Simulation summary

We ran PBEsol on HSE06 geometries on a defect pair of vanadium substituting for silicon and a carbon self-interstitial in 4H-SiC (4H polytype, charge +2, spin 1/2, on the quasi-cubic site of Si, about Cs symmetry, nucleus: V with 5 C at 1.78 to 2.13 Å and 3 Si at 2.47 to 2.56 Å, part of the defect and with the most spin) (remark: not checked against measurements) and found that its ⁵¹V quadrupolar coupling constant is -10.0 MHz.